Calculated properties

[r²SCAN+rVV10] free-standing 2H-MoS2 monolayer containing Te_S next to V_S in the opposite S sublayer: thermodynamically stable charge state with the Fermi level at mid-gap = 0.00 e